At the a mean-field microkinetic model on optB88-vdW//rev-vdW-DF2 (worse than guessing on published processes) level, the CpRh(η4-C4H6)/H₂O₂ thermal ALD process for Rh on Rh(111) (doses: 10 Pa for 2 s then 100 Pa for 10 s, with 5 s purges) (remark: this model missed its lab check; depends on steps whose barriers are unknown; the precursor already loosens a ligand as it lands; the model has no sink for the precursor's carbon, so any that stays limits growth; self-limited growth, with solid C favoured) shows a net growth per cycle (GPC) of Rh at 200 °C of 2.6 atoms/nm².